Calculated properties

## HfO7P2 (space group P21/c, no. 14)
r²SCAN results
formation energy with respect to competing phases: 19 meV atom⁻¹

## GeSi13Ta3W4 (space group I4mm, no. 107)
r2SCAN+rVV10 results
formation energy with respect to competing phases: 43 meV atom⁻¹
total DOS at the Fermi energy: 0.17 per eV per atom

## Mg2O4Pb (space group Pbam, no. 55)
r²SCAN results
remark: with spin-orbit coupling
formation energy with respect to competing phases: 84 meV atom⁻¹

## TlNbSe3 (space group P212121)
r2SCAN+rVV10 results
formation energy with respect to competing phases: 16 meV atom⁻¹

## IrPdIn2 (space group P4/mmm)
r2SCAN+rVV10 results
formation energy with respect to competing phases: 40 meV atom⁻¹
cohesive energy: 4.69 eV atom⁻¹
total DOS at the Fermi energy: 0.38 per eV per atom

## O13Sn3Ta4 (space group R3, no. 146)
r²SCAN results
formation energy with respect to competing phases: 2 meV atom⁻¹

## WAs2Te2 (space group P3m1)
r2SCAN+rVV10 results
remark: with spin-orbit coupling
formation energy with respect to competing phases: 47 meV atom⁻¹

## SbSe (space group Pbcm, no. 57)
r2SCAN+rVV10 results
formation energy with respect to competing phases: 25 meV atom⁻¹

## B2BeRe2 (space group P4/mbm, no. 127)
r²SCAN results
remark: with spin-orbit coupling
formation energy with respect to competing phases: 55 meV atom⁻¹

## Cl24Ge4PdRb6 (space group C2/m, no. 12)
r2SCAN+rVV10 results
formation energy with respect to competing phases: 26 meV atom⁻¹

## AgCa2N (space group P21/m, no. 11)
r²SCAN results
formation energy with respect to competing phases: -4 meV atom⁻¹
total DOS at the Fermi energy: 0.12 per eV per atom

## C5N3Ta4Ti4 (space group R-3m, no. 166)
r²SCAN results
formation energy with respect to competing phases: 30 meV atom⁻¹
total DOS at the Fermi energy: 0.33 per eV per atom

## KNa2PO4 (space group Pna21)
r²SCAN results
formation energy with respect to competing phases: -5 meV atom⁻¹

## AgKMo6S6 (space group P-6, no. 174)
r²SCAN results
formation energy with respect to competing phases: 63 meV atom⁻¹
total DOS at the Fermi energy: 0.01 per eV per atom

## KNa8O3S9V3 (space group Cc, no. 9)
GGA-PBEsol results
formation energy with respect to competing phases: 6 meV atom⁻¹

## BaCdPbP2 (space group R-3m)
r²SCAN results
formation energy with respect to competing phases: 4 meV atom⁻¹